Simulation summary

Mg2HgSe3 [Cmc21, no. 36] | r2SCAN meta-GGA | ΔHf: -1.06 eV/atom
Ca7Ce8Re8CuH48 [R3m, no. 160] | r2SCAN meta-GGA | ΔHf: -0.56 eV/atom
BiZrO4 [P-1] | HSE06 hybrid DFT | ΔHf: -2.21 eV/atom
Cs2CoO3 [Cmce, no. 64] | r2SCAN meta-GGA | ΔHf: -1.47 eV/atom